Computed values

r2SCAN predicts that full-Heusler Ni2NbGa has a rms displacement along one axis at 0 K (Ni) of 0.054 Å, a rms displacement along one axis at 0 K (Nb) of 0.036 Å and a rms displacement along one axis at 0 K (Ga) of 0.041 Å.
r2SCAN+rVV10 predicts that monoclinic Ho(OH)2Cl in P21/m has a rms displacement along one axis at 0 K (Ho) of 0.032 Å, a rms displacement along one axis at 0 K (O) of 0.057 Å, a rms displacement along one axis at 0 K (H) of 0.139 Å and a rms displacement along one axis at 0 K (Cl) of 0.056 Å.
r2SCAN predicts that perovskite SrIrO3 has a rms displacement along one axis at 0 K (Sr) of 0.040 Å, a rms displacement along one axis at 0 K (Ir) of 0.026 Å and a rms displacement along one axis at 0 K (O) of 0.060 Å.
r2SCAN gives A15 V3Rh a rms displacement along one axis at 0 K (V) of 0.039 Å and a rms displacement along one axis at 0 K (Rh) of 0.032 Å.